Simulation summary

GGA-PBE predicts that MnCd [Pm-3m, no. 221] (remark: not the ground state) has a net magnetic moment μ of 1.86 Bohr magnetons per atom.